First-principles data

Compound; Space group; Theory; Plasma energy ħω_p [eV]; √⟨v_F²⟩ [×10⁵ m/s]; ρ·λ [×10⁻¹⁶ Ω m²]; Plasma frequency along the direction where it is lowest [eV]; Largest principal value of ωp [eV]; ρλ product along the best axis [×10⁻¹⁶ Ω m²]
Ge₂InTb₂; P4/mbm, No. 127; DFT (r2SCAN); 3.64; 5.27; 20.3; 3.43; 4.02; 16.2
Al₂Pt₃Sr; P6/mmm, No. 191; DFT (r2SCAN); 5.70; 9.79; 16.1; 3.36; 8.66; 7.63
Ca₂Co₄Ga₂La; C2/m, No. 12; DFT (r2SCAN); 2.97; 3.53; 23.3; 1.93; 3.97; 14.3
Ag₂Mg₄Y; Cmmm, No. 65; DFT (r2SCAN); 6.25; 8.24; 10.9; 5.46; 6.61; 9.78